First-principles data

freestanding ZrO2 membrane with (101) faces and 5 cation layers, derived from the tetragonal P42/nmc polymorph, indexed on a 3.6 × 3.6 × 5.2 Å cell, with 3 NH3 taken up on each face per 45 Å² cell
functional: r²SCAN+rVV10
remark: not checked against measurements
percentage change from bulk in the separation of cation layers 1 and 2 (labelled from the surface inwards, mean of upper and lower faces): 0.5 %
percentage change from bulk in the separation of cation layers 2 and 3 (labelled from the surface inwards, mean of upper and lower faces): 0.3 %